DFT results

r2SCAN gives the Mössbauer hyperfine parameters of 193Ir in V3Ir2Pt3 in Immm, No. 71 an Ir IS vs. Ir metal of 0.68 mm/s.
r2SCAN gives the Mössbauer hyperfine parameters of 193Ir in La2IrZn3Ga4 in P-4m2, No. 115 an Ir IS vs. Ir metal of 0.24 mm/s.
r2SCAN gives the Mössbauer hyperfine parameters of 193Ir in La2IrSi in P21/m, No. 11 an Ir IS vs. Ir metal of 1.60 mm/s.
r2SCAN predicts that the 193Ir Mössbauer spectrum of LaRhIrP2 in P4/nmm has an Ir IS vs. Ir metal of 0.58 mm/s.
r2SCAN gives the 193Ir Mössbauer spectrum of La2IrPdCu in P4/nmm an Ir IS vs. Ir metal of 3.56 mm/s.
r2SCAN predicts that the Mössbauer hyperfine parameters of 193Ir in ZrIrPdZn in I-4m2, No. 119 has an Ir IS vs. Ir metal of 0.51 mm/s.
r2SCAN+rVV10 predicts that the Mössbauer hyperfine parameters of 193Ir in La2IrTe in R-3m, No. 166 has an Ir IS vs. Ir metal of 3.67 mm/s.
r2SCAN gives the Mössbauer hyperfine parameters of 193Ir in Ce2IrPdGe4 in Amm2, No. 38 an Ir IS vs. Ir metal of 0.32 mm/s.
r2SCAN gives the Mössbauer hyperfine parameters of 193Ir in BaIr2Ge2 in Fddd, No. 70 an Ir IS vs. Ir metal of -0.30 mm/s.
r2SCAN predicts that the Mössbauer hyperfine parameters of 193Ir in Rh3IrGe4 in Pm, No. 6 has an Ir IS vs. Ir metal of -0.64 mm/s.
r2SCAN predicts that the Mössbauer hyperfine parameters of 193Ir in Ba8IrIn2 in C2/m, No. 12 has an Ir IS vs. Ir metal of 2.03 mm/s.
r2SCAN predicts that the 193Ir Mössbauer spectrum of Mn2Ni9Ir in P4/mmm has an Ir IS vs. Ir metal of 0.88 mm/s.
r2SCAN+rVV10 predicts that the Mössbauer hyperfine parameters of 193Ir in Ac4Ir2Se in R-3m, No. 166 has an Ir IS vs. Ir metal of 3.32 mm/s.
r2SCAN predicts that the Mössbauer hyperfine parameters of 193Ir in Ir2GaAl in Fm-3m, No. 225 has an Ir IS vs. Ir metal of -0.94 mm/s and an iridium quadrupole splitting Δ of 0.00 mm/s.
r2SCAN predicts that the Mössbauer hyperfine parameters of 193Ir in BaCa3Ir in P63/mmc, No. 194 has an Ir IS vs. Ir metal of 1.62 mm/s.
r2SCAN gives the Mössbauer hyperfine parameters of 193Ir in Ni4Rh3Ir2 in C2/m, No. 12 an Ir IS vs. Ir metal of 0.79 mm/s.